Computed values

Within TASK on r2SCAN geometries, β-Ga2O3 (C2/m) with 8.33% Mn occupancy of the Ga sublattice (N_Mn = 3.2×10²¹ cm⁻³) (periodic array of neutral dopants, site beside 6 O, at the undoped r2SCAN lattice, site symmetry m, no spin-orbit coupling) (remark: not checked against measurements; another form is close in energy, and other methods may prefer it) is found to have a ⟨E⟩ of the spin-majority Mn d level in the valence band w.r.t. the valence band top of -0.20 eV, a bottom of the majority-spin Mn d level in the valence band (above the valence band edge) of -0.91 eV, a highest energy of the majority-spin Mn d-derived level in the valence band, above the VBM of 0.13 eV, a filling of the majority-spin Mn d level in the valence band of 100 % and a share on Mn of the majority-spin Mn d level in the valence band of 31 %.